NiTiF6 [R-3], at 300 K
functional: r2SCAN+U
cubic forces at classical thermal displacements percent of harmonic: 19
four phonon percent of heat carrying phonons scattering: 14
tunnelling percent of conductivity: 6

Ca3SnSe4 (calcium tin selenide) [No. 123], T/K = 300
functional: r2SCAN+rVV10
cubic forces at classical thermal displacements percent of harmonic: 21
four phonon percent of heat carrying phonons scattering: 20
tunnelling percent of conductivity: 5